According to r2SCAN+rVV10, the reaction O-Ge(OMe)3* + Te(SiMe3)2 → O-Ge(OMe)2(Te(SiMe3))* + SiMe3(OMe) (ligand swap with a co-reactant; following O-H* + Ge(OMe)4 → O-Ge(OMe)3* + MeOH; the grafted Ge is bonded to one O of the surface) on low-cristobalite SiO2(101) carrying 4.9 single (Q³) SiOH groups per 100 Å² (computational cell spanning 1.63 nm^2) has a vacuum-aligned highest occupied eigenvalue of the slab in the final state without any gas-phase product of -5.85 eV, an energy of the slab's lowest unoccupied state relative to the vacuum level after reaction and removal of any gas-phase product of -1.94 eV and a Δμz per cell (z outward, surface after the step minus surface before, any gaseous product removed) of 0.20 e Å.